Computed values

Within r²SCAN+rVV10 on rescaled PBEsol geometries, the B step (close-packed, with a triangular microfacet) on the N-ended (111) surface of TiN in Fm3̄m, no. 225 (unreconstructed, one layer high, from the vicinal (553) surface with terraces 11.2 Å wide, second lowest-energy edge termination in PBEsol at midway chemical potentials, whose least coordinated atom is N with 2 neighbours, with 0.33 more N atoms per period than the crystal and its terraces would have) (remark: this method missed its lab check; a single point with large forces left, so relaxing it would change the energy; run without spin, though a magnetic state lies lower; may include a rearrangement that the flat terrace's cell can't make; the unreconstructed terrace may be unstable against steps) is found to have a step formation energy per period at chemical potentials midway between the elemental limits of 2197 meV, an E_step per unit length (μ midway between the pure-element limits) of 733.7 meV/Å, a titanium-rich step-edge formation energy per repeat (μ_Ti at its pure-element value) of 2879 meV and a nitrogen-rich step-edge formation energy per repeat (μ_N at its pure-element value) of 1515 meV.
Within LDA on rescaled PBEsol geometries, the step along [001] on the (110) surface of NiAl in Pm3̄m, no. 221 (unreconstructed, one layer high, from the vicinal (430) surface with terraces 14.2 Å wide, second lowest-energy edge termination in PBEsol at midway chemical potentials, whose least coordinated atom is Ni with 8 neighbours, with 0.5 fewer Al atoms per period than the crystal and its terraces would have) (remark: the same calculation in r2SCAN+rVV10 missed its lab check) is found to have a step formation energy per period at chemical potentials midway between the elemental limits of 989 meV, an E_step per unit length (μ midway between the pure-element limits) of 348.6 meV/Å, a nickel-rich step-edge formation energy per repeat (μ_Ni at its pure-element value) of 634 meV and an aluminum-rich step-edge formation energy per repeat (μ_Al at its pure-element value) of 1344 meV.
Within r²SCAN+rVV10 on rescaled PBEsol geometries, the open step along [11-2] on the (111) surface of CoSi₂ (fluorite structure, unreconstructed, terrace ending in a whole Si-Co-Si layer, one layer high, from the vicinal (153) surface with terraces 5.6 Å wide, second lowest-energy edge termination in PBEsol at midway chemical potentials, whose least coordinated atom is Si with 5 neighbours, stoichiometric) (remark: this method missed its lab check) is found to have a step energy per repeat unit along the edge of 1915 meV and a step formation energy β per unit length of 294.7 meV/Å.
The step along [-12-10] (that of faces tilted towards (0001)) on the (10-11) surface of Ru in P6₃/mmc, no. 194 (unreconstructed, terrace ending in a close pair of planes, one layer high, from the vicinal (20-23) surface with terraces 10.8 Å wide, second lowest-energy edge termination in PBEsol, whose least coordinated atom is Ru with 7 neighbours) was studied in r²SCAN+rVV10 on rescaled PBEsol geometries (remark: this method missed its lab check; run without spin, though a magnetic state lies lower; depends on the convention for the terraces' area, here their perpendicular projection), where its step energy per repeat unit along the edge equals 477 meV and its step formation energy β per unit length equals 176.6 meV/Å.
The step along [0-11] (that of faces tilted towards (100)) on the (211) surface of Mo in Im3̄m, no. 229 (unreconstructed, one layer high, from the vicinal (311) surface with terraces 7.2 Å wide) was studied in PBEsol (remark: the same calculation in r2SCAN+rVV10 missed its lab check; depends on the convention for the terraces' area, here their perpendicular projection), where its step energy per repeat unit along the edge equals 444 meV and its step formation energy β per unit length equals 100.3 meV/Å.
Within LDA on rescaled PBEsol geometries, the step along [001] on the (110) surface of Cu in Fm3̄m, no. 225 (unreconstructed, one layer high, from the vicinal (430) surface with terraces 8.8 Å wide) (remark: the same calculation in r2SCAN+rVV10 missed its lab check) is found to have a step energy per repeat unit along the edge of 171 meV and a step formation energy β per unit length of 48.6 meV/Å.
The step along [1-10] on the (110) surface of RuAl in Pm-3m (unreconstructed, one layer high, from the vicinal (3 3 -1) surface with terraces 8.9 Å wide, second lowest-energy edge termination in PBEsol at midway chemical potentials, whose least coordinated atom is Ru with 7 neighbours, with 0.5 fewer Al atoms per period than the crystal and its terraces would have) was studied in PBEsol (remark: the same calculation in r2SCAN+rVV10 missed its lab check), where its step formation energy per period at chemical potentials midway between the elemental limits equals 1612 meV, its E_step per unit length (μ midway between the pure-element limits) equals 382.9 meV/Å, its ruthenium-rich step-edge formation energy per repeat (μ_Ru at its pure-element value) equals 1305 meV and its aluminum-rich step-edge formation energy per repeat (μ_Al at its pure-element value) equals 1919 meV.